DFT results

| crystal | space group | system | theory | remark | result | experimental value |
|---|---|---|---|---|---|---|
| Sc$_{2}$RuAl$_{3}$ | P6$_{3}$/mmc, #194 | - | PBEsol | - | net moment 0.00 μB per atom | - |
| La$_{2}$BiTe | I4$_{1}$/amd, #141 | - | r2SCAN+rVV10 | - | energy of formation -1.60 eV per atom | - |
| SrZrSiO$_{5}$ | C2/c, #15 | - | r2SCAN+rVV10 | - | bulk modulus 121 GPa | - |
| Sr$_{3}$Ga$_{2}$As$_{4}$ | C2/c, #15 | - | HSEsol | - | calculated band gap 1.31 eV | - |
| Mo5GeB2 | I4/mcm | - | LDA | - | energy of formation -0.34 eV per atom | - |
| Ce$_{5}$Si$_{3}$ | P6$_{3}$/mcm, #193 | - | r2SCAN | - | calculated band gap 0.00 eV | Ce5Si3 (Cr5B3 type, I4/mcm): band gap = 0 eV (a metal, no gap) |
| AgMg$_{2}$InTe$_{4}$ | I$\bar{4}$2m, #121 | manganese-on-indium substitution (Mn$_{\mathrm{In}}$) | the study of a defect (r2SCAN+rVV10, along one configuration coordinate) | - | width of the defect's emission band at half its height, at 300 K 0.17 eV | - |
| Ta$_{3}$Al | Pm$\bar{3}$n, #223 | (221) slab | r2SCAN+rVV10 | - | surface energy 2.64 J/m² | - |
| CuMo$_{2}$O$_{7}$ | P2/c, #13 | - | r2SCAN | - | shear modulus 18 GPa; Young's modulus 45 GPa | - |
| Li$_{2}$BaSiTe$_{4}$ | I$\bar{4}$2m, #121 | - | HSE06 | - | net moment 0.00 μB per atom | - |
| BaAs$_{2}$P | C2/m, #12 | - | r2SCAN | - | calculated least direct gap 1.15 eV | - |
| YSb$_{3}$Te$_{6}$ | R3m, #160 | neutral missing antimony atom (V$_{\mathrm{Sb}}$), antimony-rich environment | r2SCAN+rVV10 | - | defect formation energy 1.00 eV | - |
| Na$_{2}$HfS$_{3}$ | C2/m, #12 | - | HSE06 | - | calculated band gap 2.96 eV | - |
| Zn2Mo3O8 | P63mc | - | r2SCAN | - | net moment 0.00 μB per atom | - |
| BiScTe$_{3}$ | R3m, #160 | - | rev-vdW-DF2 | - | volume 32.0 Å³ per atom | - |
| Zn15SnSi8O32 | P1 | (121) surface | r2SCAN | - | surface energy 0.69 J/m² | - |
| Ti$_{4}$N$_{3}$ | R$\bar{3}$m, #166 | interstitial fluorine atom (F$_{\mathrm{i}}$) | r2SCAN | with one N atom pushed out of its site | volume that one added F atom takes up 4.8 Å³ | - |
| CsNaSe | P4/nmm | (001) surface | r2SCAN | - | surface energy 0.14 J/m² | - |
| AlMo$_{2}$O$_{6}$ | P4$_{2}$/mnm, #136 | - | HSE06 | - | largest atomic moment 0.42 μB; magnetisation 0.00 T; lead of parallel spins over the best other order -22.1 meV per magnetic atom | - |
| β-Ga2O3 | C2/m | Co on Ga's site | r2SCAN, against HSE06's band edges | - | defect's donor level, below the conduction-band bottom 2.77 eV; defect's acceptor level, above the valence-band top 3.20 eV; defect's deepest level, from the nearer band edge 1.41 eV | - |
| VCd3Zn4Sn8Sb16 | P1 | - | r2SCAN+rVV10 | - | energy of formation -0.03 eV per atom | - |
| BeGa2Te4 | I-4 | - | G₀W₀@r2SCAN (with r2SCAN's spin-orbit coupling added) | - | calculated least direct gap by G0W0 with spin-orbit coupling 1.90 eV; calculated excess of the least direct gap over the band gap by G0W0 with spin-orbit coupling 0.28 eV | - |
| Sn$_{2}$O$_{3}$ | R$\bar{3}$, #148 | - | r2SCAN+rVV10 | - | calculated band gap 2.66 eV | - |
| Ti3P-type Nb$_{3}$Si | - | species: O2 | r2SCAN | - | energy given off on taking up O2 8.87 eV per molecule; mass that the first step takes up as O2 7.0 % | - |